formula, symmetry, functional, result
NbFeIrPt, "I-4m2, No. 119", r2SCAN, density of states at the Fermi energy including spin-orbit interaction 0.51 per eV per atom; cohesive energy E_c including the spin-orbit interaction 6.15 eV/atom
K3Tl2InI6, "C2/m, No. 12", r²SCAN+rVV10, In–I nearest-neighbor distance 3.49 Å; K–I nearest-neighbor distance 3.49 Å; Tl–I nearest-neighbor distance 3.50 Å
C8H12N2O4, "P-1, No. 2", r²SCAN+rVV10, average volume of carbon atoms by Bader partitioning 8.5 Å3; average volume of hydrogen atoms by Bader partitioning 5.2 Å3; average volume of oxygen atoms by Bader partitioning 16.9 Å3; average volume of nitrogen atoms by Bader partitioning 14.8 Å3
BaCuZnGe2, "I-4m2, No. 119", r2SCAN, elastic stiffness C11 120 GPa; elastic stiffness C12 35.9 GPa; elastic stiffness C13 46.7 GPa; elastic stiffness C33 97.0 GPa; elastic stiffness C44 53.6 GPa; elastic stiffness C66 38.0 GPa